With r2SCAN+SOC, we obtain for an Ag-for-Si substitution (Ag(Si)) in wurtz-stannite MgCu₂SiSe₄ (1 of 4 replaced) (remark: doubtful: it includes the strain energy of another functional's geometry) an energy of substitution of 2.35 eV.
Calculations on Ga substituting for Ir in IrO2 (P42/mnm) (1 in 8) with PBEsol yield an energy of substitution of -2.63 eV.
Calculations on a Zr-for-Ca substitution (Zr(Ca)) in CaRuZn (C2/m, no. 12) (1 of 12 replaced) with MACE-MPA-0 (machine-learned potential) yield an energy of substitution of -0.41 eV.
With PET-MAD-S 1.6 (machine-learned potential), we obtain for a Sn-for-Ga substitution (Sn(Ga)) (site 3 of 4) in ordered GaP₀.₅As₀.₅ (P1, no. 1) (+2% biaxial strain in the (010) plane (cubic {110}), 1 in 16 substituted) an energy of substitution of 0.90 eV.
With BEEF-vdW, we obtain for a N-for-C substitution (N(C)) (6-fold site) in Cr₃C₂ (Cmcm, no. 63) (1 of 12 replaced) (remark: doubtful: it includes the strain energy of another functional's geometry) an energy of substitution of -0.65 eV.
Calculations on an In-for-Ag substitution (In(Ag)) (11-fold site) in La₂Ag₃Cu₂ (C2/m, no. 12) (1 of 12 replaced) with MS-PBEl (remark: doubtful: it includes the strain energy of another functional's geometry) yield an energy of substitution of -0.34 eV.
Calculations on Ta substituting for Y in YScPt2 (P21/m) (1 in 8) with TM (remark: doubtful: it includes the strain energy of another functional's geometry) yield an energy of substitution of 1.53 eV.
Calculations on an As-for-S substitution (As(S)) (site 5 of 8) in Sn₃Pt₂S₈Se₂ (P3m1, no. 156) (1 of 24 replaced) with HSE06+D3(BJ) (remark: doubtful: it includes the strain energy of another functional's geometry) yield an energy of substitution of 1.01 eV.
Calculations on Pt substituting for Ag in Ag3NO3Se (R3c) (1 in 12) with rev-vdW-DF2 (remark: doubtful: it includes the strain energy of another functional's geometry) yield an energy of substitution of 1.45 eV.
Calculations on a Ga-for-Ge substitution (Ga(Ge)) (site 2 of 3) in Sn₂Ge₃Si₇ (Pm, no. 6) (1 of 6 replaced) with HSE06 (remark: doubtful: it includes the strain energy of another functional's geometry) yield an energy of substitution of 0.49 eV.
With r²SCAN, we obtain for a Mo-for-W substitution (Mo(W)) (site 2 of 4) in W₄Ni₃ (P1, no. 1) (1 of 16 replaced) an energy of substitution of -0.18 eV.
With r2SCAN+SOC, we obtain for a Pb-for-Al substitution (Pb(Al)) (4-fold site) in CaAgAl₆ (P4/mmm, no. 123) (1 of 24 replaced) (remark: doubtful: it includes the strain energy of another functional's geometry) an energy of substitution of 0.98 eV.
With r2SCAN+SOC, we obtain for an As-for-Se substitution (As(Se)) (site 1 of 2) in a sheet of ReSeTe (1 of 12 replaced) (remark: doubtful: it includes the strain energy of another functional's geometry) an energy of substitution of 0.97 eV.
Calculations on an As-for-Si substitution (As(Si)) in V₃C₂Si (P6₃/mmc, no. 194) (1 of 8 replaced) with mBEEF (remark: doubtful: it includes the strain energy of another functional's geometry) yield an energy of substitution of 0.21 eV.
Calculations on a Ga-for-Al substitution (Ga(Al)) in BaMgPdAl (R3m, no. 160) (1 of 8 replaced) with PBEsol yield an energy of substitution of -0.26 eV.
With HSE06, we obtain for a Ge-for-P substitution (Ge(P)) (8-fold site) in Sr₃Cd₂P₄ (C2/m, no. 12) (1 of 16 replaced) (remark: doubtful: it includes the strain energy of another functional's geometry) an energy of substitution of 1.21 eV.
With PBEsol, we obtain for a Zn-for-Fe substitution (Zn(Fe)) in Co₂FeAl (Fm3̄m, no. 225) (1 of 8 replaced) an energy of substitution of 0.26 eV.
Calculations on a vanadium-for-Mo substitution (next to 3 S and 3 Se) in WMo₂S₃Se₃ (P3m1, no. 156) (1 of 8 replaced) with TM (remark: doubtful: it includes the strain energy of another functional's geometry) yield an energy of substitution of 0.07 eV.
With r²SCAN, we obtain for a Pb-for-Lu substitution (Pb(Lu)) in LiLuC₂O₆ (R3̄, no. 148) (1 of 4 replaced) an energy of substitution of 7.71 eV.
With r²SCAN, we obtain for a Ge-for-O substitution (Ge(O)) in scheelite-type BaMoO₄ (I4₁/a, no. 88) (1 of 16 replaced) an energy of substitution of 7.09 eV.
With SOGGA, we obtain for a Cd-for-Al substitution (Cd(Al)) (site 2 of 2) in InAl₂B₂As₅ (Cm, no. 8) (1 of 6 replaced) an energy of substitution of 1.19 eV.
Calculations on a Bi-for-S substitution (Bi(S)) (site 2 of 2) in a sheet of Sn₃S₅Se (1 of 20 replaced) with HSE06 (remark: doubtful: it includes the strain energy of another functional's geometry) yield an energy of substitution of 2.42 eV.
With HSE06, we obtain for a Ge-for-Nb substitution (Ge(Nb)) in B-Nb₂O₅ (1 of 8 replaced) an energy of substitution of 6.56 eV.
With mBEEF, we obtain for a Sn-for-As substitution (Sn(As)) in Rb₂NaAs (P6₃/mmc, no. 194) (1 of 8 replaced) (remark: doubtful: it includes the strain energy of another functional's geometry) an energy of substitution of 1.70 eV.
With PET-OMat-S (machine-learned potential), we obtain for a Fe-for-Co substitution (Fe(Co)) in TaMnCoGa (F4̄3m, no. 216) (1 of 8 replaced) an energy of substitution of 0.09 eV.
With r²SCAN, we obtain for Re substituting for Ni in L12 Ni3Fe (Pm-3m) (1 in 24) an energy of substitution of 1.37 eV.
Calculations on an In-for-Cd substitution (In(Cd)) (site 1 of 6) in ordered CdS₀.₅Se₀.₅ (Pm, no. 6) (1 of 12 replaced) with LDA (remark: doubtful: it includes the strain energy of another functional's geometry) yield an energy of substitution of 0.67 eV.
Calculations on a Mg-for-Mo substitution (Mg(Mo)) (12-fold site) in Mo₃B₂ (P4/mbm, no. 127) (1 of 18 replaced) with SG4 (remark: doubtful) yield an energy of substitution of 0.48 eV.
With MACE-MPA-0 (machine-learned potential), we obtain for a Ce-for-La substitution (Ce(La)) in Mg₂LaPd₂ (I4/mmm, no. 139) (1 of 5 replaced) an energy of substitution of 0.52 eV.
With PET-OMAD-S (machine-learned potential), we obtain for Sn substituting for Ga (next to 1 N) in Ga7AlN5As3 (P3m1) (1 in 14) an energy of substitution of 1.66 eV.
Calculations on an Au-for-Pt substitution (Au(Pt)) in TiIrPt₂ (P4/mmm, no. 123) (1 of 16 replaced) with r²SCAN yield an energy of substitution of 1.12 eV.
Calculations on a Sn-for-Cu substitution (Sn(Cu)) in infinite-layer CaCuO₂ (1 of 8 replaced) with r2SCAN+rVV10 (remark: doubtful) yield an energy of substitution of -0.26 eV.